the aqueous conversion of [Pb(C6H4O7)(H2O)]²⁻ (distorted seesaw, singlet, ligand bound by 1 alcohol O and 2 carboxyl O) to [Pb(C6H5O7)(OH)(H2O)]²⁻ (square pyramidal, singlet, ligand bound by 1 alcohol OH and 2 carboxyl O, protonated at coordinated alcohol O), balanced by liquid water; ligand, in any protonation state: citrate by LC-ωPBE-D3(BJ)/SMD//B3LYP-D4 with no outer waters (remark: not checked against measurements) → standard Gibbs energy change at 25 °C 25.0 kJ/mol
bare monoclinic HfO2(-111) slab, one impact of a neutral 25 eV Br atom, normal incidence, aimed 0.1 Å from the highest Hf atom, on a line passing 1.69 Å from O at the top and 0.10 Å from Hf 0.9 Å below the top, slab at 0 K, depth measured below the host's highest atom, negative above it by r2SCAN molecular dynamics (remark: one trajectory, not a mean) → distance from the projectile to its nearest atom (at 1.2 fs) 4.03 Å, distance from the projectile to its nearest atom (at 9.2 fs) 3.47 Å, distance from the projectile to its nearest atom (at 17.3 fs) 2.92 Å, distance from the projectile to its nearest atom (at 25.3 fs) 2.43 Å, distance from the projectile to its nearest atom (at 33.5 fs) 2.04 Å, distance from the projectile to its nearest atom (at 42.8 fs) 1.66 Å
pre-reaction complex of the gas-phase ligand exchange NbI5 + Al(CH3)2Cl → NbClI4 + Al(CH3)2I, singlet state by r2SCAN-D4//ωB97X-D3(BJ) (remark: not checked against measurements) → enthalpy at 298 K relative to the separated reactants -32.9 kJ/mol
4H-silicon carbide (P6_3mc), As substitutional on Si adjacent to a vanadium substitutional on Si, at the h site of Si and the k site of Si, spin moment 1 μB in charge state +1 and 2 μB in charge state 0 by DD-r2SCAN (remark: such barriers missed their lab check, and real ones can be far lower) → classical capture barrier from the configuration-coordinate curves (electron capture at charge +1) 1.76 eV, Marcus capture barrier (electron capture at charge +1) 1.53 eV, Marcus capture barrier (hole capture at charge 0) 1.01 eV
bare Cu(110) surface, ordered monolayer of the phosphonic acid C12H27O3P (R-PO(OH)2 → RPO3H* + ½ H2, R = dodecyl) by r2SCAN+rVV10 on rev-vdW-DF2 geometries (remark: this kind of calculation missed its lab check) → packing density with the lowest energy per molecule (out of 3.19, 3.72 and 4.46) 4.46 molecules/nm²
surface step CHOH* → CH* + OH* on silicon/titanium-terminated C54-TiSi2(131), cell axes a < b < c by rev-vdW-DF2 → C-O distance in the transition state (breaking bond) 1.79 Å, magnitude of the transition state's imaginary frequency (rigid slab) 469 cm-1, net Bader charge on the adsorbate in the transition state -1.40 e, zero-point correction to the forward barrier -0.06 eV
baddeleyite (zirconia), nearest-neighbor Cl_O–Nb_Zr pair, charge -1, spin 1/2, on the O site with 3 Zr at a mean 2.09 Å, about C1 symmetry, nucleus: Zr with 7 O at 2.11 to 2.31 Å, 3.02 Å from the atom with the most spin by PBEsol on HSE06 geometries (remark: hardly checked against measurements for such a metal; the isotropic part is numerically unsure by about 3 MHz; the isotropic part lacks core polarization) → isotropic ⁹¹Zr hyperfine coupling a -1.38 MHz
alpha-quartz SiO2 (P3221), C on Si's site next to interstitial H, net spin 1 μB at charge 0 and 0 μB at charge -1, in a metastable form at charge -1 by HISS (remark: it has rearranged away from the named sites; one charge is never the lowest (negative U)) → mass-weighted displacement ΔQ between the charge states (0/-1) 2.69 amu^½ Å, largest displacement of an atom between the charge states (0/-1) 0.45 Å
dissociation of Si3H8* into SiH3SiH2SiH2* and H* on the Si-terminated HfSi(210) surface (lattice parameters b < c < a) by harmonic transition-state theory on RPBE//rev-vdW-DF2 → log10 of the reaction probability per collision from the gas (300 °C) -0.2
GaAs (gallium arsenide), Au_Ga defect, charge 0, spin 1, about C3v symmetry, nucleus: Ga with 4 As at 2.43 to 2.46 Å, 3.97 Å from the atom with the most spin, mean of 3 alike by HSE06 (remark: the ground state is unsure; sensitive to the k-mesh; rough, as it's sensitive to the k-mesh; the isotropic part lacks core polarization) → principal ⁶⁹Ga hyperfine value (smallest in size) 8.72 MHz, principal ⁶⁹Ga hyperfine value (middle in size) 8.85 MHz, principal ⁶⁹Ga hyperfine value (largest in size) 15.9 MHz
2H polytype of WS2 (P63/mmc) with iodine replacing 6.25% of the sulfur (2.3×10²¹ dopant atoms per cm³), bulk layered material, ordered neutral dopants, lattice constants fixed at pristine r2SCAN+rVV10 values, SOC neglected by r2SCAN on r2SCAN+rVV10 geometries (remark: not checked against measurements; one dopant per cell can't show mixed charge states) → number of free electrons per dopant 1
chromium interstitial in hydrogenated silicon nitride glass (SiN:H), 20 at.% hydrogen, in the 0 charge state, mean over the most stable site of each cell by r2SCAN+rVV10 on r2SCAN geometries (remark: not checked against measurements; the glass is a bond-switching model; the guest binds to a flaw of the glass in some cells) → solution energy (against bulk Cr) 0.65 eV, solution energy (against a free Cr atom) -3.10 eV
gaseous PH(SiH3), name: hydrido(silyl)phosphorus by binary-encounter-Bethe (BEB) theory on G0W0 levels//ωB97X-D3(BJ) (remark: not checked against measurements) → electron energy at the peak of the ionization cross section 57 eV
zinc blende Al0.67Sc0.33N with Mg on 8.33% of the cation sites and Si on 8.33% of the cation sites, stress-free, one quasi-random Al24Sc16Si4Mg4N48 cell by PBEsol (remark: not checked against measurements) → energy relative to the wurtzite phase 84.2 meV per formula unit
an O vacancy near the interface of nitrided SiO2 on 4H-SiC(11-20), 5.3 Å into the amorphous SiO2 from interface 1, at a site bonded to 2 Si by HSE06 (remark: one site in one model) → net spin moment (charge state 0) 0.00 μB, shortest distance across the vacancy, Si-Si (charge state 0) 2.47 Å
amorphous Si2N2O with NH2, OH and NH surface densities of 1.7, 3.4 and 3.4 nm⁻², respectively, etch step (*N)(*O)2Si(OH) + H2O(g) → (*N)(*O)Si(OH)2 + *OH (H2O breaking the Si-O back bond), Si site with initial Si-O bond lengths of 1.62, 1.63 and 1.63 Å and Si-N of 1.71 Å, cleavage of the 1.63 Å bond, 1.18 nm² surface cell by RPBE//r2SCAN+rVV10 (remark: not checked against measurements; its edge-sharing tetrahedra may be unusually reactive; one patch of a glass that a learned potential made; one site of one small amorphous model; the surface is metastable, as it has a lower form) → reaction energy (from the separated reactants to the product) 0.79 eV